Simulation summary

| formula | symmetry | method | K_0 [GPa] |
|---|---|---|---|
| ScIn2AlN4 | Cmmm | PET-MAD-S 1.6 (machine-learned potential) | 213 |